First-principles data

LaFe2Si(11-20) surface (R3m, No. 160), t_film = 7.8 Å by DFT (PBEsol) -> mean distance to the nearest neighbour 2.444 Å, distance between the film's outermost nuclei 5.989 Å, shortest distance between two atoms 2.219 Å
Ni6In2N (Fm-3m), (111) surface, 17.3 Å film by DFT (r2SCAN) -> mean distance to the nearest neighbour 2.058 Å, distance between the film's outermost nuclei 15.93 Å, shortest distance between two atoms 1.845 Å
MgNiO3(001) surface (Pnma, No. 62), t_film = 9.7 Å by DFT (r2SCAN) -> mean distance to the nearest neighbour 1.870 Å, distance between the film's outermost nuclei 8.929 Å, shortest distance between two atoms 1.765 Å
SrSn2Te3(100) surface (Immm, No. 71), t_film = 9.1 Å by hybrid DFT (HSE06) -> mean distance to the nearest neighbour 3.010 Å, distance between the film's outermost nuclei 7.199 Å, shortest distance between two atoms 2.925 Å
Ba2ZnIn, (110)-oriented slab, about 14 Å thick, with yttrium in place of the outermost barium by DFT (PBEsol) -> mean distance to the nearest neighbour 3.240 Å, height between the outermost atoms 11.32 Å, distance from a replaced site to the nearest atom of the rest of the film 2.960 Å
La2AgCu(010) surface (Pmn2_1, No. 31), t_film = 15.0 Å by DFT (r2SCAN) -> mean distance to the nearest neighbour 2.963 Å, distance between the film's outermost nuclei 14.00 Å, shortest distance between two atoms 2.828 Å
TaMoS2Se2 (P2/m, No. 10), 2D form, 2-layer by r2SCAN+D3(BJ) -> mean distance to the nearest neighbour 2.464 Å, height between the outermost atoms 9.412 Å, mean spacing of the layers 6.131 Å
PtNi3(10-10) surface (R-3m, No. 166), t_film = 6.0 Å by DFT (r2SCAN) -> mean distance to the nearest neighbour 2.428 Å, distance between the film's outermost nuclei 5.968 Å, shortest distance between two atoms 2.351 Å
RuCu(11-20) surface (P-6m2, No. 187), t_film = 6.5 Å by DFT (r2SCAN) -> mean distance to the nearest neighbour 2.469 Å, distance between the film's outermost nuclei 4.996 Å, shortest distance between two atoms 2.418 Å
CdGe2O5(100) surface (P-1, No. 2), t_film = 9.7 Å by hybrid DFT (HSE06) -> mean distance to the nearest neighbour 1.791 Å, distance between the film's outermost nuclei 9.393 Å, shortest distance between two atoms 1.693 Å
InGa4PAs4(100) surface (Imm2, No. 44), t_film = 8.1 Å by DFT (r2SCAN) -> mean distance to the nearest neighbour 2.431 Å, distance between the film's outermost nuclei 6.777 Å, shortest distance between two atoms 2.335 Å
MgAgZn2(100) surface (I-4m2, No. 119), t_film = 6.1 Å by DFT (r2SCAN) -> mean distance to the nearest neighbour 2.697 Å
Mo5Se8Te2 (Cm), sheet, 2 layers by r2SCAN+D3(BJ) -> mean distance to the nearest neighbour 2.547 Å, height between the outermost atoms 10.55 Å, mean spacing of the layers 6.684 Å
BaSbAs(11-20) surface (P3m1, No. 156), t_film = 9.6 Å by DFT (r2SCAN) -> mean distance to the nearest neighbour 2.891 Å, distance between the film's outermost nuclei 8.169 Å, shortest distance between two atoms 2.567 Å
Li2EuGeS4(100) surface (I-42m, No. 121), t_film = 9.7 Å by DFT (PBEsol) -> mean distance to the nearest neighbour 2.353 Å, distance between the film's outermost nuclei 9.279 Å, shortest distance between two atoms 2.198 Å
ReGa3(100) surface (P4_2/mnm, No. 136), t_film = 6.5 Å by DFT (PBEsol) -> mean distance to the nearest neighbour 2.489 Å, distance between the film's outermost nuclei 5.393 Å, shortest distance between two atoms 2.345 Å
YZrGe(100) surface (P4/nmm, No. 129), t_film = 12.4 Å by DFT (r2SCAN) -> mean distance to the nearest neighbour 2.900 Å, distance between the film's outermost nuclei 10.52 Å, shortest distance between two atoms 2.793 Å
Pt2Zn4AlSi(11-20) surface (P-6m2, No. 187), t_film = 10.4 Å by DFT (r2SCAN) -> mean distance to the nearest neighbour 2.493 Å, distance between the film's outermost nuclei 8.631 Å, shortest distance between two atoms 2.309 Å
TaMo2Se6 (Cm, No. 8), 2D form, 2-layer by r2SCAN+D3(BJ) -> mean distance to the nearest neighbour 2.536 Å, height between the outermost atoms 9.735 Å, mean spacing of the layers 6.381 Å
Ta3WMo(010) surface (C2/m, No. 12), t_film = 4.5 Å by DFT (r2SCAN) -> mean distance to the nearest neighbour 2.603 Å, distance between the film's outermost nuclei 2.275 Å, shortest distance between two atoms 2.583 Å
VPt3Zn2, (110)-oriented slab, approximately 8 Å in thickness, {110}-oriented in the parent tetragonal frame, palladium in place of the outermost platinum by DFT (PBEsol) -> mean distance to the nearest neighbour 2.583 Å, height between the outermost atoms 6.042 Å, distance from a replaced site to the nearest atom of the rest of the film 2.615 Å
SrAuP(100) surface (I4_1md, No. 109), t_film = 10.7 Å by DFT (r2SCAN) -> mean distance to the nearest neighbour 2.653 Å, distance between the film's outermost nuclei 9.033 Å, shortest distance between two atoms 2.334 Å
YRhPO(100) surface (P4/nmm, No. 129), t_film = 5.9 Å by DFT (r2SCAN) -> mean distance to the nearest neighbour 2.215 Å, distance between the film's outermost nuclei 4.186 Å, shortest distance between two atoms 2.158 Å
YbCuSb(11-20) surface (P6_3mc, No. 186), t_film = 4.5 Å by DFT (PBEsol) -> mean distance to the nearest neighbour 2.682 Å, distance between the film's outermost nuclei 2.756 Å, shortest distance between two atoms 2.602 Å